* Bi2Zr3Sb in Cmcm: r²SCAN+rVV10 ratio of the second-greatest to the greatest of the three principal plasma energies 0.96, share of sunlight that a flat surface absorbs 49 %, transmittance of daylight through a film 10 nm thick 23 %, plasmonic quality −ε1/ε2 at 633 nm 0.00, reflectance at 633 nm 50 %, contrast of the reflectance between polarisations at 633 nm 8 points
* Zn3Pd in I4/mmm: r²SCAN ratio of the second-greatest to the greatest of the three principal plasma energies 1, share of sunlight that a flat surface absorbs 31 %, transmittance of daylight through a film 10 nm thick 25 %, plasmonic quality −ε1/ε2 at 532 nm 0.41, reflectance at 532 nm 60 %, contrast of the reflectance between polarisations at 532 nm 3 points
* pentamagnesium digallide in Ibam: r²SCAN ratio of the second-greatest to the greatest of the three principal plasma energies 0.96, share of sunlight that a flat surface absorbs 28 %, transmittance of daylight through a film 10 nm thick 11 %, plasmonic quality −ε1/ε2 at 633 nm 0.65, reflectance at 633 nm 76 %, contrast of the reflectance between polarisations at 633 nm 4 points
* Al3AuNb2 in P4/mmm: r²SCAN ratio of the second-greatest to the greatest of the three principal plasma energies 0.87, share of sunlight that a flat surface absorbs 37 %, transmittance of daylight through a film 10 nm thick 22 %, plasmonic quality −ε1/ε2 at 633 nm 0.13, reflectance at 633 nm 58 %, contrast of the reflectance between polarisations at 633 nm 4 points
* PrGeSi in I4_1md: r²SCAN ratio of the second-greatest to the greatest of the three principal plasma energies 0.84, share of sunlight that a flat surface absorbs 34 %, transmittance of daylight through a film 10 nm thick 24 %, plasmonic quality −ε1/ε2 at 633 nm 0.51, reflectance at 633 nm 65 %, contrast of the reflectance between polarisations at 633 nm 7 points
* ZrHf3BN3 in Pm-3m: r²SCAN ratio of the second-greatest to the greatest of the three principal plasma energies 1, share of sunlight that a flat surface absorbs 39 %, transmittance of daylight through a film 10 nm thick 45 %, plasmonic quality −ε1/ε2 at 633 nm 0.38, reflectance at 633 nm 54 %, contrast of the reflectance between polarisations at 633 nm 0 points
* V5C2 in C2/m: r²SCAN ratio of the second-greatest to the greatest of the three principal plasma energies 0.97, share of sunlight that a flat surface absorbs 41 %, transmittance of daylight through a film 10 nm thick 18 %, plasmonic quality −ε1/ε2 at 633 nm 0.00, reflectance at 633 nm 57 %, contrast of the reflectance between polarisations at 633 nm 2 points
* V3Te4 in C2/m: r²SCAN+rVV10 (remark: only rough, in a semimetal) ratio of the second-greatest to the greatest of the three principal plasma energies 0.90
* Mn6Fe7 in I4/mmm: r²SCAN ratio of the second-greatest to the greatest of the three principal plasma energies 1, share of sunlight that a flat surface absorbs 38 %, transmittance of daylight through a film 10 nm thick 19 %, plasmonic quality −ε1/ε2 at 633 nm 0.11, reflectance at 633 nm 59 %, contrast of the reflectance between polarisations at 633 nm 0 points
* Ni2SrGe in P6_3/mmc: r²SCAN ratio of the second-greatest to the greatest of the three principal plasma energies 1, share of sunlight that a flat surface absorbs 43 %, transmittance of daylight through a film 200 nm thick 0.00 %, plasmonic quality −ε1/ε2 at 555 nm 0.00, reflectance at 555 nm 42 %, contrast of the reflectance between polarisations at 555 nm 1 points
* CoY2Si2 in C2/m: r²SCAN ratio of the second-greatest to the greatest of the three principal plasma energies 0.99, share of sunlight that a flat surface absorbs 52 %, plasmonic quality −ε1/ε2 at 1064 nm 0.00, reflectance at 1064 nm 53 %, contrast of the reflectance between polarisations at 1064 nm 13 points
* GaMn3Cr2 in P-3m1: r²SCAN ratio of the second-greatest to the greatest of the three principal plasma energies 0.99, share of sunlight that a flat surface absorbs 46 %, transmittance of daylight through a film 10 nm thick 39 %, plasmonic quality −ε1/ε2 at 633 nm 0.00, reflectance at 633 nm 43 %, contrast of the reflectance between polarisations at 633 nm 2 points
* Th7Te12 in P-6: r²SCAN+rVV10 ratio of the second-greatest to the greatest of the three principal plasma energies 0.41, share of sunlight that a flat surface absorbs 64 %, transmittance of daylight through a film 200 nm thick 1 %, plasmonic quality −ε1/ε2 at 555 nm 0.00, reflectance at 555 nm 36 %, contrast of the reflectance between polarisations at 555 nm 0 points
* Pt2SnBi3 in Pm: r²SCAN+rVV10 ratio of the second-greatest to the greatest of the three principal plasma energies 0.90, share of sunlight that a flat surface absorbs 38 %, transmittance of daylight through a film 200 nm thick 0.00 %, plasmonic quality −ε1/ε2 at 555 nm 0.08, reflectance at 555 nm 61 %, contrast of the reflectance between polarisations at 555 nm 4 points
* Pd6Si in Cmcm: r²SCAN ratio of the second-greatest to the greatest of the three principal plasma energies 0.87, share of sunlight that a flat surface absorbs 37 %, transmittance of daylight through a film 10 nm thick 24 %, plasmonic quality −ε1/ε2 at 633 nm 0.37, reflectance at 633 nm 63 %, contrast of the reflectance between polarisations at 633 nm 3 points
* LaC in P-1: r²SCAN ratio of the second-greatest to the greatest of the three principal plasma energies 0.72, share of sunlight that a flat surface absorbs 52 %, transmittance of daylight through a film 10 nm thick 55 %, plasmonic quality −ε1/ε2 at 633 nm 0.40, reflectance at 633 nm 51 %, contrast of the reflectance between polarisations at 633 nm 30 points
* L21 AlMnCu2: r²SCAN ratio of the second-greatest to the greatest of the three principal plasma energies 1, share of sunlight that a flat surface absorbs 35 %, transmittance of daylight through a film 200 nm thick 0.00 %, plasmonic quality −ε1/ε2 at 555 nm 0.66, reflectance at 555 nm 50 %, contrast of the reflectance between polarisations at 555 nm 0 points
* InPr3O in Pm-3m: r²SCAN+rVV10 ratio of the second-greatest to the greatest of the three principal plasma energies 1, share of sunlight that a flat surface absorbs 44 %, transmittance of daylight through a film 200 nm thick 0.00 %, plasmonic quality −ε1/ε2 at 555 nm 0.27, reflectance at 555 nm 60 %, contrast of the reflectance between polarisations at 555 nm 0 points
* Ta3GaN4 in Pm-3m: r²SCAN ratio of the second-greatest to the greatest of the three principal plasma energies 1, share of sunlight that a flat surface absorbs 13 %, transmittance of daylight through a film 10 nm thick 35 %, plasmonic quality −ε1/ε2 at 633 nm 3.45, reflectance at 633 nm 90 %, contrast of the reflectance between polarisations at 633 nm 0 points
* Fe6CoSi in P4/mmm: r²SCAN ratio of the second-greatest to the greatest of the three principal plasma energies 0.89, share of sunlight that a flat surface absorbs 37 %, transmittance of daylight through a film 10 nm thick 21 %, plasmonic quality −ε1/ε2 at 633 nm 0.08, reflectance at 633 nm 56 %, contrast of the reflectance between polarisations at 633 nm 4 points
* Sc6CN2 in C2/m: r²SCAN ratio of the second-greatest to the greatest of the three principal plasma energies 0.83, share of sunlight that a flat surface absorbs 56 %, transmittance of daylight through a film 10 nm thick 50 %, plasmonic quality −ε1/ε2 at 800 nm 0.217, reflectance at 800 nm 55 %, contrast of the reflectance between polarisations at 800 nm 18 points
* dichromium carbide in P-31m: r²SCAN (remark: only rough, in a semimetal) ratio of the second-greatest to the greatest of the three principal plasma energies 1
* NiAs-type scandium monotelluride: r²SCAN ratio of the second-greatest to the greatest of the three principal plasma energies 0.73, share of sunlight that a flat surface absorbs 58 %, transmittance of daylight through a film 10 nm thick 62 %, plasmonic quality −ε1/ε2 at 633 nm 0.00, reflectance at 633 nm 31 %, contrast of the reflectance between polarisations at 633 nm 13 points
* WTa in Imma: r²SCAN ratio of the second-greatest to the greatest of the three principal plasma energies 0.97, share of sunlight that a flat surface absorbs 37 %, transmittance of daylight through a film 10 nm thick 22 %, plasmonic quality −ε1/ε2 at 633 nm 0.06, reflectance at 633 nm 56 %, contrast of the reflectance between polarisations at 633 nm 0 points
* Nb2Fe3Co in P63/mmc: r²SCAN ratio of the second-greatest to the greatest of the three principal plasma energies 0.82, share of sunlight that a flat surface absorbs 38 %, transmittance of daylight through a film 10 nm thick 15 %, plasmonic quality −ε1/ε2 at 633 nm 0.02, reflectance at 633 nm 62 %, contrast of the reflectance between polarisations at 633 nm 1 points
* Co2YB2 in I4/mmm: r²SCAN+rVV10 ratio of the second-greatest to the greatest of the three principal plasma energies 0.77, share of sunlight that a flat surface absorbs 47 %, transmittance of daylight through a film 10 nm thick 32 %, plasmonic quality −ε1/ε2 at 633 nm 0.00, reflectance at 633 nm 51 %, contrast of the reflectance between polarisations at 633 nm 0 points
* Fe8Ta3Mg in P3m1: r²SCAN ratio of the second-greatest to the greatest of the three principal plasma energies 1, share of sunlight that a flat surface absorbs 40 %, transmittance of daylight through a film 10 nm thick 16.5 %, plasmonic quality −ε1/ε2 at 555 nm 0.00, reflectance at 555 nm 57 %, contrast of the reflectance between polarisations at 555 nm 1 points
* AgPd5As in P4/mmm: r²SCAN ratio of the second-greatest to the greatest of the three principal plasma energies 0.95, share of sunlight that a flat surface absorbs 37 %, transmittance of daylight through a film 10 nm thick 27 %, plasmonic quality −ε1/ε2 at 633 nm 0.31, reflectance at 633 nm 58 %, contrast of the reflectance between polarisations at 633 nm 6 points
* D019 Rh3Mo: r²SCAN ratio of the second-greatest to the greatest of the three principal plasma energies 0.98, share of sunlight that a flat surface absorbs 32 %, transmittance of daylight through a film 200 nm thick 0.00 %, plasmonic quality −ε1/ε2 at 555 nm 0.01, reflectance at 555 nm 68 %, contrast of the reflectance between polarisations at 555 nm 8 points
* Zr2Ti2N3 in C2/m: r²SCAN ratio of the second-greatest to the greatest of the three principal plasma energies 0.91, share of sunlight that a flat surface absorbs 43 %, transmittance of daylight through a film 200 nm thick 0.00 %, plasmonic quality −ε1/ε2 at 555 nm 0.00, reflectance at 555 nm 53 %, contrast of the reflectance between polarisations at 555 nm 3 points
* Hf3P in P4_2/n: r²SCAN ratio of the second-greatest to the greatest of the three principal plasma energies 0.68, share of sunlight that a flat surface absorbs 44 %, transmittance of daylight through a film 10 nm thick 23 %, plasmonic quality −ε1/ε2 at 633 nm 0.00, reflectance at 633 nm 55 %, contrast of the reflectance between polarisations at 633 nm 4 points
* Y2Co2In in Cmmm: r²SCAN ratio of the second-greatest to the greatest of the three principal plasma energies 0.64, share of sunlight that a flat surface absorbs 43 %, transmittance of daylight through a film 10 nm thick 27 %, plasmonic quality −ε1/ε2 at 633 nm 0.08, reflectance at 633 nm 54 %, contrast of the reflectance between polarisations at 633 nm 8 points